Computed values

Y4PtAl3 [Pmm2], Ga on the Pt site, 1 in 4 | r2SCAN+SOC | mean density of states in a window of roughly ±0.4 eV centred on E_F 0.777 states/eV per atom
HfRh3Ge2 [P63/mmc], Ta on the Hf site, 1 in 6 | DFT-PBEsol | mean density of states in a window of roughly ±0.4 eV centred on E_F 0.357 states/eV per atom
PtCo5Al6 [Cmmm] | HISS | mean density of states in a window of roughly ±0.4 eV centred on E_F 0.252 states/eV per atom | spin polarization P close to the Fermi level -18.47 % | maximum site-projected spin moment 1.479 μB
VMo2NbS8 [Cm], neutral S-on-Mo antisite (site 2 of 2), 24-atom cell | vdW-DF-C09 | mean density of states in a window of roughly ±0.4 eV centred on E_F 0.439 states/eV per atom
Ba8ZnGa2 [C2/m] | DFT-HSE06 | mean density of states in a window of roughly ±0.4 eV centred on E_F 0.823 states/eV per atom
Ta6RhNi [Pm-3] | AM05 | mean density of states in a window of roughly ±0.4 eV centred on E_F 0.769 states/eV per atom
Sr5AgO6 [C2/m] | DFT-HSE06 | mean density of states in a window of roughly ±0.4 eV centred on E_F 0.245 states/eV per atom
Hf2Zn3Ga [Pmm2], neutral vacant Hf site (next to 2 Ga, 2 Hf and 10 Zn), 36-atom cell | HSE12s | mean density of states in a window of roughly ±0.4 eV centred on E_F 0.372 states/eV per atom
MoCrC2 [P-3m1], vanadium on the Cr site (site 1 of 2), 1 in 8 | DFT (LDA) | mean density of states in a window of roughly ±0.4 eV centred on E_F 0.518 states/eV per atom
Nb2MoSe2Te4 [P3m1], P on the Se site (site 2 of 2), 12.5% P | r2SCAN+rVV10 (remark: doubtful: the cells may differ in a second way, such as a distortion that only some of them made, so their differences needn't come from the stated change) | mean density of states in a window of roughly ±0.4 eV centred on E_F 0.587 states/eV per atom
Hf2Cr3Mn [R-3m], Ta on the Hf site, 1 in 8 | r2SCAN-L | mean density of states in a window of roughly ±0.4 eV centred on E_F 0.870 states/eV per atom
Hf2NiAl3 [P63/mmc], Mo substituting for Hf, 1 in 12 | optB88-vdW | mean density of states in a window of roughly ±0.4 eV centred on E_F 0.778 states/eV per atom
HfTi2Ni2Si3 [Pm], neutral Hf-on-Ni antisite defect (3-fold site), 32-atom cell | DFT-PBEsol | mean density of states in a window of roughly ±0.4 eV centred on E_F 0.734 states/eV per atom
Co2PtNi3Al6 [P2/m] | DFT-HSE06 | mean density of states in a window of roughly ±0.4 eV centred on E_F 0.226 states/eV per atom | spin polarization P close to the Fermi level 3.13 % | maximum site-projected spin moment 1.387 μB
HfNi6Ga6 [C2/m] | r2SCAN+SOC | mean density of states in a window of roughly ±0.4 eV centred on E_F 0.562 states/eV per atom
Ni2SnSb [P-6m2] | r2SCAN+rVV10 | mean density of states in a window of roughly ±0.4 eV centred on E_F 0.460 states/eV per atom
Cr2GaC MAX phase [P63/mmc], Au substituting for Ga, 1 in 8 | MVS | mean density of states in a window of roughly ±0.4 eV centred on E_F 0.718 states/eV per atom | spin polarization P close to the Fermi level 28.61 % | total spin moment per cell 14.16 μB | maximum site-projected spin moment 1.802 μB
LaAu10Ag2 [P-1] | r2SCAN+SOC | mean density of states in a window of roughly ±0.4 eV centred on E_F 0.291 states/eV per atom
Pt3Cu2Al10 [C2/m], neutral native Al interstitial, 45-atom cell | DFT-PBEsol | mean density of states in a window of roughly ±0.4 eV centred on E_F 0.329 states/eV per atom
Mg3Au2In [Pmc21] | TM | mean density of states in a window of roughly ±0.4 eV centred on E_F 0.307 states/eV per atom
V2Al3 [P4/m], Cd on the Al site (next to 6 Al and 6 V), 1 in 18 | DFT (LDA) | mean density of states in a window of roughly ±0.4 eV centred on E_F 0.731 states/eV per atom
B2 nickel monoaluminide [Pm-3m], Ag on the Ni site, 1 in 16 | r2SCAN+rVV10 | mean density of states in a window of roughly ±0.4 eV centred on E_F 0.410 states/eV per atom
Co3Ag2 [P3m1] | DFT-r2SCAN | mean density of states in a window of roughly ±0.4 eV centred on E_F 0.701 states/eV per atom | spin polarization P close to the Fermi level -62.63 % | maximum site-projected spin moment 2.063 μB
TiNb2Pt [P42/mmc], Pd substituting for Pt, 1 in 8 | SOGGA | mean density of states in a window of roughly ±0.4 eV centred on E_F 0.878 states/eV per atom
In8N3As5 [I-4m2], neutral As vacancy (site 1 of 2), 32-atom cell | AM05 | mean density of states in a window of roughly ±0.4 eV centred on E_F 0.191 states/eV per atom
CrNi9Cu2 [P4/mmm] | DFT-PBEsol | mean density of states in a window of roughly ±0.4 eV centred on E_F 1.380 states/eV per atom | spin polarization P close to the Fermi level -17.91 % | maximum site-projected spin moment 0.968 μB
Nb7Au [P4/mmm], neutral Au-on-Nb antisite defect (site 2 of 3), 32-atom cell | DFT-r2SCAN | mean density of states in a window of roughly ±0.4 eV centred on E_F 0.902 states/eV per atom
Mg5Sn2 [C2/c], neutral Mg-on-Sn antisite defect, 28-atom cell | DFT-PBEsol | mean density of states in a window of roughly ±0.4 eV centred on E_F 0.362 states/eV per atom
NiSn2 [Fm-3m], neutral native Sn interstitial, 24-atom cell | rev-vdW-DF2 (remark: doubtful) | mean density of states in a window of roughly ±0.4 eV centred on E_F 0.492 states/eV per atom
NbMoSn4 [I4/mcm], Al on the Sn site, 6.25% Al | DFT-HSE06 | mean density of states in a window of roughly ±0.4 eV centred on E_F 0.464 states/eV per atom
TiTa3Co8 [P-4m2], W on the Ta site (next to 12 Co and 4 Ta), 1 in 6 | DFT-PBEsol | mean density of states in a window of roughly ±0.4 eV centred on E_F 1.424 states/eV per atom | spin polarization P close to the Fermi level -10.65 % | total spin moment per cell 4.915 μB | maximum site-projected spin moment 0.377 μB
Zr8ZnO9 [R3], far pair | DFT-PBEsol | mean density of states in a window of roughly ±0.4 eV centred on E_F 0.365 states/eV per atom